isolated Hf adatom on an unsupported 1T-SnS₂ monolayer by dielectric-dependent range-separated hybrid r²SCAN (remark: depends on the cell's size; at one charge the adatom has sunk in, nearly as a split interstitial; the same atoms are lower as another defect; a charge is only barely stable; such values missed their lab check) → acceptor level (0/1-) above E_v 2.77 eV, acceptor level (0/1-) below E_c 0.81 eV, position of the 0/-1 defect transition level relative to E_vac -5.25 eV
H-covered 3C-SiC(001)-2×1, reaction H(g) + H* → H2(g) (abstraction by a radical) at a surface Si atom, 1.52 nm² cell by r²SCAN+rVV10 (remark: this method missed its lab check on barriers; no saddle was found) → ΔE‡ (from the start of the path) 0.00 eV
clean (111) surface of copper, O atom (in C4CoO4; bonded to C; O-C 1.16 Å; one of 6 alike) of reacted Co2(CO)8 (split into 2 × C4CoO4 (on Cu)), areal coverage of 1.14 per square nanometer by r²SCAN on r²SCAN+rVV10 geometries (remark: other products may be lower) → net Bader charge of the oxygen atom in the ground state -1.14 e, Bader charge of O with the core hole (hole charge included) -0.75 e, number of electrons gained by the adsorbate on core-hole formation from Bader analysis, which overestimates the charge transfer 0.87
amorphous InGaZnO₄ with 6.9 OH/nm², band of the O-H stretch of hydrogen-bonded OH bonded to Al and In (one mode per cell) at the reacting site before the step O-AlCl2* + H2O → O-AlCl(OH)* + HCl (earlier: AlCl3 monomer binds at O-H and loses Cl as HCl), 1.2 nm² surface cell by rev-vdW-DF2 (remark: one small patch, and a learned potential made the glass) → mean length of the bonds involved in the stretch 1.012 Å
Si dangling bond with two Si and one O back bonds near the Si(001)/Al₂O₃ interface, 0.6 Å into the Si from interface 2, the lower (001) face of Si against Al2O3, total charge 0, reaction: Si-F + H2O → Si-OH + HF by r²SCAN+rVV10 (remark: one path at one site in one model; an end point may not be fully relaxed; not checked against measurements) → ΔE‡ (forward) 1.94 eV
c-In₂O₃, pair made of H at an interstitial site and a substitutional C impurity at the O site, net magnetization 1 μB (q = +2), 0 μB (q = +1) by DD-r²SCAN (remark: it has rearranged away from the named sites; one charge is never the lowest (negative U)) → double donor level (2+/1+) above E_v 2.68 eV, double donor level (2+/1+) below E_c 0.84 eV
gaseous Cu(N2), name: (dinitrogen)copper by G0W0@ωB97X-D3(BJ)//ωB97X-D3(BJ) (remark: not checked against measurements) → ionisation energy of occupied level 1, counted from the highest, degenerate levels grouped 7.4 eV, ionisation energy of occupied level 2, counted from the highest, degenerate levels grouped 9.8 eV, ionisation energy of occupied level 3, counted from the highest, degenerate levels grouped 15.7 eV, ionisation energy of occupied level 4, counted from the highest, degenerate levels grouped 16.9 eV, ionisation energy of occupied level 5, counted from the highest, degenerate levels grouped 19.1 eV, ionisation energy of occupied level 6, counted from the highest, degenerate levels grouped 34.8 eV
C₂O₄²⁻ coordination to aqueous [Cr(C₂O₄)(H₂O)₄]⁺ forming [Cr(C₂O₄)₂(H₂O)₂]⁻ with loss of 2 H₂O, ligand, in any protonation state: oxalate by ωB97M-V/SMD//B3LYP-D4 with 12 explicit outer waters (remark: this method missed its lab check; the method's mean absolute error on like measurements is 2.5 log units) → decadic logarithm of the complexation constant at 25 °C 10.5, standard-state reaction Gibbs free energy (25 °C) -59.7 kJ mol⁻¹
silicon (100) surface in the 2×1 reconstruction with one hydrogen atom bonded to each dimer atom, C atom (in C8H11O2Si; bonded to H and 2 C; one of 5 alike) of the adsorbed product of the step Si-H* + SiPh(OMe)3 → Si-SiPh(OMe)2* + MeOH, areal coverage of 0.85 per square nanometer by HSE06 ΔSCF on r²SCAN+rVV10 geometries (remark: not checked against measurements; the product may have lower forms; less sure, as electrons probably drifted into a level that the hole pulls down) → core-level C 1s binding-energy shift (relative to C bonded to H and 2 C in gaseous SiPh(OMe)3, a mean over 2 such atoms) -0.84 eV
monoclinic HfO₂, pair made of a substitutional W impurity at the Hf site and a substitutional C impurity at the O site, q = +1, S = 1/2, 4-fold coordinated O site with a mean Hf–O distance of 2.20 Å, approximate C1 symmetry by HSE (remark: this charge is never the stable one) → total carbon spin population 0.69 electrons, total hafnium spin population 0.08 electrons, total oxygen spin population 0.26 electrons, total tungsten spin population -0.02 electrons
amorphous indium-zinc oxide (5:1 In:Zn), O atom (bonded to 3 In and 1 Zn; 2.58 Å from the defect) at interstitial H (charge +1; as a hydroxyl; nearest metals In at 2.4 Å, In at 2.6 Å, Zn at 2.8 Å, In at 2.8 Å and In at 2.8 Å) by HSE06 on r²SCAN geometries (remark: such values missed their lab check; a learned potential made the glass) → ¹⁷O QCC (C_Q) 3.16 MHz
intermediate in the gas-phase ligand-exchange reaction MoH(O)₂Br + BH₃ → MoH₂(O)₂ + BH₂Br, singlet, whose only reacting bonds are the old Mo-Br and the new Mo-H, off the path by PBE0-D3(BJ)//ωB97X-D3(BJ) (remark: not checked against measurements) → enthalpy relative to the separated reactants at 298 K -163.0 kJ mol⁻¹